Formula & Space group & Method & Electron spin polarization in an energy window around E_F [%] & max. atomic spin moment m_s [Bohr magnetons] \\
\hline
MgVF6 & R-3 & SOGGA & 99.45 & 0.964 \\